InLuO8Ta2 in P2 by DFT (PBEsol) -> enthalpy of formation -2.84 eV atom⁻¹